Simulation summary

In the lab, SnTe (Fm-3m) shows a longitudinal speed of sound of 3250 m/s (ultrasonic pulse echo), a transverse speed of sound of 1838 m/s, or 1.838 km/s and a Debye temperature of 140 K (cubic). At the GGA-PBEsol level, β-stannous telluride shows an aggregate compressional wave velocity V_P of 3.669 km s⁻¹, an isotropic aggregate V_S of 2.154 km s⁻¹ and a Debye temperature (elastic) of 226.1 K.

At the GGA-PBEsol level, TiSiC2 (P-4m2) (-2.4% biaxial strain in the (110) plane) shows an aggregate compressional wave velocity V_P of 8.729 km s⁻¹, an isotropic aggregate V_S of 3.944 km s⁻¹ and a Debye temperature (elastic) of 587.9 K.